Simulation summary

Compound & Symmetry & Functional & Mean atomic volume [Å^3/atom] \\
\hline
AlHf$_6$O$_9$N$_3$ & R3 & r²SCAN & 11.3 \\